| Formula | System | Theory | Remark | Result |
|---|---|---|---|---|
| amorphous HfO2 with 6.7 OH per nm² | reaction Hf(NMe2)4 → HfC8H24N4(H)* (in which the surface's O-H bond parts, with what it took from the surface in brackets; Hf(NMe2)4 = tetrakis(dimethylamido)hafnium) at a full inhibitor layer of acetylacetone (enol) (bound by Hacac + OH* → C5H7O2* + H2O; 3.3 per nm²), less one molecule per cell,, 1.19 nm² cell | rev-vdW-DF2//r2SCAN+rVV10 | not checked against measurements; one patch of a glass that a learned potential made | reaction energy from the separated reactants to the adsorbed products -0.46 eV |
| the reaction Ir(CH2CHCH2)* + H* → Ir* + CH3CHCH2* on Ir(111) | - | optB88-vdW//rev-vdW-DF2 | this method puts whole depositions too far uphill | reaction energy relative to isolated adsorbed species, without coadsorbate interactions 0.86 eV |
| dissociation of adsorbed BF into adsorbed B and F on Rh(111) | - | RPBE//rev-vdW-DF2 | not checked against measurements | reaction energy relative to isolated adsorbed species, without coadsorbate interactions 2.21 eV |
| the reaction C2H5* → CH3* + CH2* on Al-terminated θ-CuAl2(001) | - | r2SCAN+rVV10//rev-vdW-DF2 | not checked against measurements | reaction energy relative to isolated adsorbed species, without coadsorbate interactions -0.60 eV |
| clean Ru(0001) surface | reaction tBuCOOH → C5H9O2* + H* (by C-H scission; tBuCOOH = pivalic acid), 1.01 nm² of surface per supercell | r2SCAN+rVV10 | not checked against measurements | reaction energy from the separated reactants to the adsorbed products -1.12 eV |
| otherwise clean Si(001)-2×1 | reaction Ge2H5* → GeH2* + GeH3* (decomposition of an adsorbed fragment; the group's GeH3 moves to a surface Si atom that is bonded to its site, and its Ge atom bonds to a surface Si atom that is bonded to its site) at neighbouring atoms of two dimers in one row (Si-Ge2H5 and Si-H), 2.36 nm² cell | RPBE//r2SCAN+rVV10 | not checked against measurements; a state with two lone dangling bonds may have a lower, spin-polarized form | net energy change on reaction, ΔE 0.17 eV |
| reaction Ti(cyclo[CCHCHCHCHCH])* → Ti* + cyclo[CCHCHCHCHCH]* on Al-terminated γ-TiAl(110) | - | RPBE//rev-vdW-DF2 | this method puts whole depositions too far uphill | reaction energy relative to isolated adsorbed species, without coadsorbate interactions 1.46 eV |
| dissociation of adsorbed SiFN(CH3)2 into adsorbed N(CH3)2 and SiF on the Si-terminated (112) surface of tetragonal MoSi2 | - | r2SCAN+rVV10//rev-vdW-DF2 | not checked against measurements; the surface itself rearranges | reaction energy relative to isolated adsorbed species, without coadsorbate interactions 0.17 eV |
| amorphous MoO3 with 4.1 OH per nm² (a model of molybdenum's native oxide) | reaction O-H* + HfCl4 → O-HfCl3* + HCl at a full inhibitor layer of 3-hexyne (bound by hexyne + H* → C6H11*; 2.7 per nm²), less one molecule per cell,, 1.46 nm² cell | r2SCAN+rVV10 | not checked against measurements; a surface atom is drawn up, over an unknown barrier; one patch of a glass that a learned potential made | ΔEr for non-interacting reactants going to non-interacting products 0.01 eV |
| otherwise clean Si(001)-(2×1) with rebonded SB step edges | reaction Br* + H* → HBr(g) (recombinative desorption) at two neighbouring rebonded atoms at a step's foot (Si-Br and Ge-H), slab model with a 4.73 nm² lateral cell | HSE06-D3(BJ)//r2SCAN+rVV10 | not checked against measurements; a structure isn't fully relaxed; the steps were kept buckled, though a level form with spins is lower in some methods | energy of reaction to the separated products 2.68 eV |
| N2H4* + Br* → NH2NH* + HBr* on Mo(110) predosed to 3.6 Br per nm² | slab area 1.12 × 10⁻¹⁴ cm² per cell | rev-vdW-DF2 | not checked against measurements | reaction energy relative to isolated adsorbed species, without coadsorbate interactions 1.31 eV |
| the reaction SiF2* → SiF* + F* on Si-terminated C54-TiSi2(111) precovered with 17.6 Si per nm² | 1.36 nm² cell | optB88-vdW//rev-vdW-DF2 | not checked against measurements; the surface itself rearranges; the layer rearranges into a lower form than its reference; the layer has a lower arrangement that the search missed; the search may have missed a lower arrangement of the layer | reaction energy relative to isolated adsorbed species, without coadsorbate interactions 0.20 eV |
| SiH3N(C(CH3)(NCH3))(CH3)* → Me-amd* + SiH3* on the Cu(111) surface | Me-amd: N,N'-dimethylacetamidinate | r2SCAN+rVV10//rev-vdW-DF2 | not checked against measurements | reaction energy relative to isolated adsorbed species, without coadsorbate interactions -0.13 eV |
| bond scission of adsorbed SiH3F that gives SiH2F* and H* on tungsten (110) | - | rev-vdW-DF2 | not checked against measurements | reaction energy relative to isolated adsorbed species, without coadsorbate interactions -0.34 eV |
| H elimination from adsorbed cyclo[C(CH2CH3)(SiH)CHCHCHCH] to adsorbed cyclo[C(CH2CH3)(Si)CHCHCHCH] plus adsorbed H on the Si-terminated CoSi2(111) surface | - | RPBE//rev-vdW-DF2 | not checked against measurements | reaction energy relative to isolated adsorbed species, without coadsorbate interactions -0.46 eV |
| amorphous Si3N4 with surface densities of 4.3 NH2 and 4.3 NH per nm² | reaction N-H* + Hf(OtBu)4 → N-Hf(OtBu)3* + tBuOH (Hf(OtBu)4 = tetrakis(tert-butoxo)hafnium) at a full inhibitor layer of butanal (bound by butanal → C4H8O*; 0.9 per nm²), 1.16 nm² of surface per supercell | r2SCAN+rVV10 | not checked against measurements; its edge-sharing tetrahedra may be unusually reactive; one patch of a glass that a learned potential made; the separated products may be too high; the slab has a lower form | ΔEr for non-interacting reactants going to non-interacting products -0.62 eV |
| dissociation of Ta(NH)I* into TaNI* and H* on N-terminated ε-TaN(10-11) | - | RPBE//rev-vdW-DF2 | this method puts whole depositions too far uphill | reaction energy relative to isolated adsorbed species, without coadsorbate interactions -0.49 eV |
| hydrogenated amorphous carbon (a-C:H) with 36% H (modelled as C96H54) | reaction C=C + H2O → C(OH)-CH of one molecule with one C=C bond, at one 1.34 Å bond picked as typical, with the attacked C bonded to 1 H and 2 C, and the double bond's other C to 3 C at angles of 117° and 126° to the bond | PBE0-D3(BJ) on r2SCAN+rVV10 geometries | the same calculation in r2SCAN+rVV10 missed its lab check on reaction energies; the glass is a bond-switching model | net reaction energy E_rxn (reference: molecule in vacuum and empty glass matrix, negative values favorable) 0.81 eV |
| CH3CH(CH3)NCHCNC(CH2)CH3* + O* → CH3CH(CH3)NCHCNC(CH2)CH2* + OH* on Ni(111) | - | optB88-vdW//rev-vdW-DF2 | not checked against measurements | reaction energy relative to isolated adsorbed species, without coadsorbate interactions 0.07 eV |
| methylated a-SiO2 (SiOCH model) with 2.8 Si-CH3 and 1.4 OH per nm² | reaction OctPO3H2 → C8H18O3P* + H* (by O-H scission, opening one of the surface's Si-O bonds; OctPO3H2 = octylphosphonic acid), 2.90 nm² of surface per supercell | ωB97M-V//r2SCAN+rVV10 | not checked against measurements; one patch of a glass that a learned potential made; the slab may have a lower form | annealed-surface reaction energy, separated reactants to adsorbed products -0.37 eV |
| clean Pt(111) surface | reaction Ru(chd)(CO)3 → Ru(chd)(CO)2* + CO* (Ru(chd)(CO)3 = tricarbonyl(1,3-cyclohexadiene)ruthenium), 1.07 nm² of surface per supercell | optB88-vdW//r2SCAN+rVV10 | not checked against measurements; its electronic state is in doubt | annealed-surface reaction energy, separated reactants to adsorbed products -3.57 eV |
| the reaction Ti(CH3CH(CH3)O)(NH3)* → Ti(CH3CH(CH3)O)* + NH3* on N/Ti-terminated TiN(100) | - | rev-vdW-DF2 | this method puts whole depositions too far uphill | reaction energy relative to isolated adsorbed species, without coadsorbate interactions 0.40 eV |
| surface dissociation step SiHI* + * → SiI* + H* on Co/Si-terminated CoSi(100) | - | RPBE//rev-vdW-DF2 | not checked against measurements; a bond is so stretched that an adsorbate may be little more than its pieces | reaction energy relative to isolated adsorbed species, without coadsorbate interactions -0.02 eV |
| loss of one Cl atom from adsorbed RuCl2(CO) to the surface, forming RuCl(CO)* and Cl*, on Al-terminated RuAl(100) | - | RPBE//rev-vdW-DF2 | this method puts whole depositions too far uphill | reaction energy relative to isolated adsorbed species, without coadsorbate interactions -0.50 eV |
| surface reaction Mo(NH3)Br2(ads) → Mo(HBr)(NH2)Br(ads) on Mo/N-terminated β-Mo2N(001) | - | rev-vdW-DF2 | this method puts whole depositions too far uphill | reaction energy relative to isolated adsorbed species, without coadsorbate interactions 1.40 eV |
| reaction Sc(acac)* → Sc(CH3C(O)CHC(CH2)O)* + H* on Sc/Si-terminated ScSi(010) (axes c < a < b) | acac: acetylacetonate | rev-vdW-DF2 | this method puts whole depositions too far uphill; the program warned about an electronic state | reaction energy relative to isolated adsorbed species, without coadsorbate interactions 0.20 eV |
| surface dissociation step Al(CH3)2Cl* + * → Al(CH3)2* + Cl* on Al/Ni-terminated NiAl(110) | - | rev-vdW-DF2 | this method puts whole depositions too far uphill | reaction energy relative to isolated adsorbed species, without coadsorbate interactions 0.18 eV |
| the reaction AlH(N(CH3)3)* → AlH* + N(CH3)3* on Al-terminated Al3Ta(110) | - | optB88-vdW//rev-vdW-DF2 | this method puts whole depositions too far uphill | reaction energy relative to isolated adsorbed species, without coadsorbate interactions 0.09 eV |
| Cu2O(100) with 5.6 bridging OH per nm² (a model of copper's native oxide) | reaction O-H* + butanal → O-(butanal·H)*, 1.43 nm² cell | optB88-vdW//r2SCAN+rVV10 | not checked against measurements | annealed-surface reaction energy, separated reactants to adsorbed products -0.92 eV |
| the reaction Ta(CH2)* → Ta* + CH2* on Si-terminated TaSi2(10-12) | - | r2SCAN+rVV10//rev-vdW-DF2 | this method puts whole depositions too far uphill; the surface itself rearranges | reaction energy relative to isolated adsorbed species, without coadsorbate interactions 0.35 eV |
| BPSG with an atomic ratio B:P:Si = 3:2:14 (modeled as Si28B6P4O75) | reaction B-O + H2 → B-H + H-O of one molecule with one B-O bond, mean of representative bonds, n = 3 | PBE0-D3(BJ) on r2SCAN+rVV10 geometries | the same calculation in r2SCAN+rVV10 missed its lab check on reaction energies; the glass is a bond-switching model; at some sites the attacked bond doesn't fully break | net reaction energy E_rxn (reference: molecule in vacuum and empty glass matrix, negative values favorable) 0.80 eV |
| F-terminated α-Al2O3(0001) (15.3 F/nm²) | ligand transfer F* + BCl3 → Cl* + BFCl2, which hands Cl to a top Al atom (originally bonded to 3 O and 3 F; already with 2 Cl in place of as many F), periodic surface cell, 1.37 nm² in area | rev-vdW-DF2//r2SCAN+rVV10 | not checked against measurements; a surface atom is also pulled from its site; the product has a lower form | energy change of reaction, separated reactants to products after desorption 0.91 eV; product desorption energy 0.10 eV |